Computed values

crystal, symmetry, method, E_f [eV/atom]
Ga24In7TcP32, P-43m, r²SCANh, -0.5
InGa2O3N, Cc, HSE06, -1.3
NbMgO3, R3c, r2SCAN, -2.8
Y8O10(O2)F2, Cm, r2SCAN, -3.8
Cd16PbGe15As32, P-4, HSEsol, -0.1
CrSi2P4, R3m, r2SCAN, -0.2
Ti23N30, C2/m, r2SCAN, -1.7
MnVO4, Cmcm, r²SCAN+U, -2.2